{"formula": "Rb2SnI6", "sg": "P4/mnc", "xc": "PBE", "net magnetization [μ_B/atom]": 0.00}
{"formula": "Se6 Tl1 U2", "sg": "Immm", "xc": "r2SCAN", "remark": "the magnetic order is undecided", "net magnetization [μ_B/atom]": 0.00}
{"formula": "Cl4 Cs2 F2 Os1", "sg": "I4/mmm", "xc": "r²SCAN+rVV10", "bulk modulus [GPa]": 15}
{"formula": "Nb1 Sb1 Te5 Ti2", "sg": "Cm", "xc": "r²SCAN+D4", "enthalpy of formation [eV per atom]": -0.60}
{"formula": "LiFeAs2O7", "sg": "P21", "xc": "r²SCAN+U", "cell volume per atom [Å³/atom]": 12.9}
{"formula": "F7 Li1 Ni1 V1", "sg": "C2", "xc": "r²SCAN+U", "energy by which FM order is favored over the best competing order [meV per magnetic atom]": -6}
{"formula": "YScNb2N4", "sg": "P-3m1", "xc": "r2SCAN", "cell volume per atom [Å³/atom]": 11.5}
{"formula": "Ce3InP", "sg": "Pm-3m", "xc": "PBE", "maximum on-site magnetic moment [μB]": 0.72, "μ_0M_s [T]": 0.19, "absolute spin polarisation at the Fermi level [%]": 55, "energy by which FM order is favored over the best competing order [meV per magnetic atom]": 22}
{"formula": "B2 Co3 Zr1", "sg": "P6/mmm", "xc": "PBE", "elastic shear modulus [GPa]": 135.4, "elastic modulus (E) [GPa]": 343}
{"formula": "Cs1 Mn1 O4 V1", "sg": "R-3m", "xc": "PBE+U", "enthalpy of formation [eV per atom]": -2.37}
{"formula": "F6 Ir1 V1", "sg": "R-3", "xc": "r²SCAN+U", "remark": "the magnetic order is undecided", "maximum on-site magnetic moment [μB]": 1.55, "μ_0M_s [T]": 0.00, "energy by which FM order is favored over the best competing order [meV per magnetic atom]": 0.0}
{"formula": "orthorhombic yttrium orthoferrite", "xc": "r²SCAN+U", "largest altermagnetic band splitting [eV]": 0.11, "average altermagnetic spin splitting [eV]": 0.018, "altermagnetic (AM) stabilisation energy ΔE = min(E_non-AM) − min(E_AM) [meV per magnetic atom]": 28.2}
{"formula": "Au2 Hg1 S2", "sg": "P21", "xc": "r²SCAN+rVV10", "net magnetization [μ_B/atom]": 0.00}
{"formula": "strontium metavanadate (SrV2O6)", "sg": "C2/m", "xc": "Slack's formula on r²SCAN+rVV10's elastic constants", "κ_L (Slack, 300 K) [W/(m K)]": 1.4}
{"formula": "F6 Ir1 Rb2", "sg": "P-3m1", "xc": "r2SCAN", "crystal density [g/cc]": 5.42, "decomposition energy ΔE_d (compound minus competing phases) [meV/atom]": -96, "cohesive energy [eV per atom]": 3.98}
{"formula": "O4 Pb1 Sn3", "sg": "P4/nmm", "xc": "HSE06", "calculated lowest direct bandgap [eV]": 2.37}